First-principles data

| formula | symmetry | case | theory | remark | result |
|---|---|---|---|---|---|
| amorphous InGaZnO4 | - | In atom (bonded to 6 O; to 5 O without the defect; 3.36 Å from the defect) at an O vacancy (charge +2; the missing O was bonded to 1 In, 1 Ga and 1 Zn; nearest metals Zn at 2.0 Å, Ga at 2.3 Å, In at 2.5 Å, Ga at 3.1 Å and Ga at 3.3 Å) | r²SCAN | such values missed their lab check, which had only other elements; a learned potential made the glass | ¹¹⁵In NQCC (C_Q) 124 MHz; electric field gradient asymmetry parameter 0.78 |
| amorphous SiO2 with 4.1 OH per 100 Å² of surface | - | reaction O-[C2H6ClSi]* + HfCl4 → O-HfCl3* + [C2H6ClSi]Cl at a full inhibitor layer of dichlorodimethylsilane (bound by SiMe2Cl2 + H* → SiC2H6Cl* + HCl; 2.8 per nm²), 1.45 nm² surface unit cell, gas-phase pressure of 10 Pa | transition-state theory on ωB97M-V//r2SCAN+rVV10 | not checked against measurements; one patch of a glass that a learned potential made; the slab has a lower form; with estimated vibrations | log10 k_fwd (k_fwd in s⁻¹, adsorbed reactant) at 250 °C -4.9 |
| amorphous Al2O3 with a surface fluorine density of 7.2 nm⁻² | - | Hf atom (bonded to 4 Cl, and to F and O of the surface) of intact adsorbed HfCl4, adsorbate coverage of 0.90 per nm² | r2SCAN+rVV10 | one small patch, and a learned potential made the glass; the surface is metastable, as it has a lower form; at best metastable, as a reacted form is lower | smallest bonded Hf–Cl distance 2.32 angstrom; d_max(Hf–Cl) 2.45 angstrom; interatomic distance of the Hf-F bond (adsorbate to substrate) 2.20 angstrom; interatomic distance of the Hf-O bond (adsorbate to substrate) 2.33 angstrom; height along the surface normal, measured from the adsorbate-free slab's topmost heavy atom 0.1 angstrom |
| beta-Si3N4 | P63/m | point defect V_Si, total magnetic moment 1 μB for q = -3 and 0 μB for q = -4 | DD-r2SCAN | an unsure charge correction; such barriers missed their lab check, and real ones can be far lower | classical activation energy for electron capture at charge -3, from the CC diagram 1.05 eV; Marcus barrier height for electron trapping at the defect with charge -3 1.22 eV |